polar orthorhombic (Pca21) Hf0.5Zr0.5O2 with Al on 6.25% of the cation sites, Sc on 6.25% of the cation sites and compensating vacancies on 3.12% of the O sites, stress-free, one quasi-random Hf14Zr14Al2Sc2O62 cell, lowest unconstrained path found for polarization reversal in 32 formula units
functional: HSE06 on r2SCAN+rVV10 geometries
remark: not checked against measurements; a more distorted form of the stress-free polar phase is lower; its saddle is one of uniform reversal
polarisation switching barrier: 41.6 meV per formula unit

Pca21-phase ZrO2 doped with 3.12% La and 3.12% Ga (cation-site basis) and containing 1.56% compensating O vacancies (O-site basis), stress-free, one quasi-random Zr30LaGaO63 cell, lowest unconstrained path found for polarization reversal in 32 formula units
functional: HSE06 on r2SCAN+rVV10 geometries
remark: not checked against measurements
polarisation switching barrier: 15.0 meV per formula unit

Pca21-phase ZrO2 doped with 6.25% Al and 6.25% Ga (cation-site basis) and containing 3.12% compensating O vacancies (O-site basis), stress-free, one quasi-random Zr28Al2Ga2O62 cell, uniform polarization reversal with oxygen crossing the cation planes, through Pbcm
functional: r2SCAN
remark: not checked against measurements; the polar phase is strongly distorted; includes an atom's hop to another site
polarisation switching barrier: 147.9 meV per formula unit
ΔE(reversed − initial), same dopant site occupancy: 23.8 meV per formula unit
c-axis spontaneous polarization, half the polarization change on switching: 79.7 μC/cm2

polar orthorhombic (Pca21) ZrO2 with Ga on 3.12% of the cation sites and Ta on 3.12% of the cation sites, stress-free, one quasi-random Zr30GaTaO64 cell, uniform polarization reversal with the polar and spacer layers swapping roles
functional: r2SCAN+rVV10
remark: not checked against measurements; the band's highest image may be no saddle; another path to the same state is lower
polarisation switching barrier: 84.8 meV per formula unit

polar orthorhombic (Pca21) ZrO2 with Y on 12.5% of the cation sites and Mo on 6.25% of the cation sites, stress-free, one quasi-random Zr26Y4Mo2O64 cell, uniform polarization reversal with oxygen crossing the cation planes, through Pbcm
functional: LDA
remark: not checked against measurements
polarisation switching barrier: 148.4 meV per formula unit
ΔE(reversed − initial), same dopant site occupancy: 2.5 meV per formula unit
c-axis spontaneous polarization, half the polarization change on switching: 69.7 μC/cm2

orthorhombic Pca2₁ Hf0.5Zr0.5O2, (001) film at +3% biaxial strain, one quasi-random Hf16Zr16O64 cell, uniform polarization reversal with the polar and spacer layers swapping roles
functional: r2SCAN
remark: not checked against measurements
polarisation switching barrier: 2.7 meV per formula unit
c-axis spontaneous polarization, half the polarization change on switching: 37.4 μC/cm2

GaN (wurtzite), Sc content 33.3% of cation sites, (0001) film at +1% biaxial strain, one quasi-random Ga32Sc16N48 cell, lowest unconstrained path found for polarization reversal in 48 formula units
functional: PBEsol
remark: not checked against measurements
polarisation switching barrier: 74.2 meV per formula unit

GaN (wurtzite), Sc content 41.7% of cation sites, (0001) film at -1% biaxial strain, one quasi-random Ga28Sc20N48 cell, uniform polarization reversal through the layered hexagonal structure
functional: LDA
remark: not checked against measurements
polarisation switching barrier: 306.1 meV per formula unit
ΔE(reversed − initial), same dopant site occupancy: -1.6 meV per formula unit

GaN (wurtzite), La content 8.33% of cation sites, (0001) film at -3% biaxial strain, one quasi-random Ga44La4N48 cell, uniform polarization reversal through the layered hexagonal structure
functional: PBEsol
remark: not checked against measurements
polarisation switching barrier: 528.9 meV per formula unit
ΔE(reversed − initial), same dopant site occupancy: 0.5 meV per formula unit
c-axis spontaneous polarization, half the polarization change on switching: 139.3 μC/cm2

GaN (wurtzite), B content 8.33% of cation sites, (0001) film at -2% biaxial strain, one quasi-random Ga44B4N48 cell, uniform polarization reversal through the layered hexagonal structure
functional: r2SCAN+rVV10
remark: not checked against measurements
polarisation switching barrier: 555.7 meV per formula unit
ΔE(reversed − initial), same dopant site occupancy: -0.1 meV per formula unit

polar orthorhombic ZrO2 with Si substituting for 3.12% of the cations, stress-free, one quasi-random Zr31SiO64 cell, uniform polarization reversal with oxygen crossing the cation planes, through Pbcm
functional: PBEsol
remark: not checked against measurements
polarisation switching barrier: 148.4 meV per formula unit
ΔE(reversed − initial), same dopant site occupancy: 0.1 meV per formula unit
c-axis spontaneous polarization, half the polarization change on switching: 71.9 μC/cm2

polar orthorhombic (Pca21) HfO2 with Mg on 3.12% of the cation sites and compensating vacancies on 1.56% of the O sites, (111) film at 0% biaxial strain, one quasi-random Hf31MgO63 cell, uniform polarization reversal with the polar and spacer layers swapping roles
functional: r2SCAN+rVV10
remark: not checked against measurements; another path to the same state is lower
polarisation switching barrier: 87.9 meV per formula unit

polar orthorhombic (Pca21) Hf0.5Zr0.5O2 with Mg on 3.12% of the cation sites and compensating vacancies on 1.56% of the O sites, (111) film at -3% biaxial strain, one quasi-random Zr16Hf15MgO63 cell, lowest unconstrained path found for polarization reversal in 32 formula units
functional: LDA
remark: not checked against measurements; the path passes a structure below both polar states
polarisation switching barrier: 17.7 meV per formula unit

Al0.75Sc0.25N (wurtzite), Y content 8.33% of cation sites, stress-free, one quasi-random Al32Sc12Y4N48 cell, lowest unconstrained path found for polarization reversal in 48 formula units
functional: r2SCAN+rVV10
remark: not checked against measurements
polarisation switching barrier: 64.3 meV per formula unit

polar orthorhombic (Pca21) HfO2 with Be on 6.25% of the cation sites and compensating vacancies on 3.12% of the O sites, stress-free, one quasi-random Hf30Be2O62 cell, uniform polarization reversal through the tetragonal structure
functional: r2SCAN+rVV10
remark: not checked against measurements; the tetragonal structure is distorted
polarisation switching barrier: 54.7 meV per formula unit
ΔE(reversed − initial), same dopant site occupancy: 30.2 meV per formula unit
c-axis spontaneous polarization, half the polarization change on switching: 44.3 μC/cm2

polar orthorhombic (Pca21) ZrO2 with Sc on 6.25% of the cation sites and compensating vacancies on 1.56% of the O sites, (001) film at +2% biaxial strain, one quasi-random Zr30Sc2O63 cell, lowest unconstrained path found for polarization reversal in 32 formula units
functional: LDA
remark: not checked against measurements; the path passes a structure below both polar states
polarisation switching barrier: 20.0 meV per formula unit